First-principles data

crystal  symmetry  theory  result
YRu4P12  Im-3  PBEsol, quasi-harmonic to first order  orientationally averaged linear TEC α at T = 300 K (GGA-PBEsol) 7.1 ppm/°C; average linear thermal expansion coefficient from 300 to 1000 K calculated with PBEsol 8.0 ppm/°C; PBEsol Grüneisen parameter γ at 300 K 1.62; PBEsol thermal pressure coefficient at 300 K 3.76 MPa/K
Sc2Ni4PbSn  P4/mmm  PBEsol, quasi-harmonic to first order  orientationally averaged linear TEC α at T = 300 K (GGA-PBEsol) 15.5 ppm/°C; average linear thermal expansion coefficient from 300 to 1000 K calculated with PBEsol 16.1 ppm/°C; PBEsol Grüneisen parameter γ at 300 K 2.33
GaNbScC  P-6m2, hexagonal  PBEsol, quasi-harmonic to first order  orientationally averaged linear TEC α at T = 300 K (GGA-PBEsol) 7.1 ppm/°C; average linear thermal expansion coefficient from 300 to 1000 K calculated with PBEsol 7.8 ppm/°C; PBEsol Grüneisen parameter γ at 300 K 1.26
SnNi2Tb  Fm-3m, cubic  PBEsol, quasi-harmonic to first order  orientationally averaged linear TEC α at T = 300 K (GGA-PBEsol) 17.5 ppm/°C; average linear thermal expansion coefficient from 300 to 1000 K calculated with PBEsol 18.0 ppm/°C; PBEsol Grüneisen parameter γ at 300 K 2.61; PBEsol thermal pressure coefficient at 300 K 6.52 MPa/K
Ni4LaSrP4  P4/nmm, tetragonal  PBEsol, quasi-harmonic to first order  orientationally averaged linear TEC α at T = 300 K (GGA-PBEsol) 19.4 ppm/°C; PBEsol Grüneisen parameter γ at 300 K 2.25; PBEsol thermal pressure coefficient at 300 K 5.74 MPa/K
Pb3Na  Pm-3m, cubic  PBEsol, quasi-harmonic to first order  orientationally averaged linear TEC α at T = 300 K (GGA-PBEsol) 23.9 ppm/°C; PBEsol Grüneisen parameter γ at 300 K 1.88
NiSi2P3  Cmc2_1, orthorhombic  PBEsol, quasi-harmonic to first order  orientationally averaged linear TEC α at T = 300 K (GGA-PBEsol) 3.3 ppm/°C; average linear thermal expansion coefficient from 300 to 1000 K calculated with PBEsol 4.6 ppm/°C; PBEsol Grüneisen parameter γ at 300 K 0.55; PBEsol thermal pressure coefficient at 300 K 1.11 MPa/K
ThYP2  R-3m, rhombohedral  PBEsol, quasi-harmonic to first order  orientationally averaged linear TEC α at T = 300 K (GGA-PBEsol) 7.5 ppm/°C; average linear thermal expansion coefficient from 300 to 1000 K calculated with PBEsol 8.0 ppm/°C; PBEsol Grüneisen parameter γ at 300 K 1.40